Q: What does PBEsol give for Ge4O3Se5 (space group P1, triclinic) (remark: doubtful: the cell and its end members may not have kept one structure)?
A: The E_mix (ref. GeO2 and GeSe2, both P41212) is 72.23 meV/atom.